Computed values

compound  space group  functional  result
CsAgCaBr₄  P2₁/m, No. 11  r²SCAN+rVV10  hole mass (along b) 0.65 m_e; hole mass (at 5° from a) 14 m_e
RbKH2Cl4  I422  r²SCAN  hole mass (in the ab plane) 1.3 m_e; hole mass (along c) 33 m_e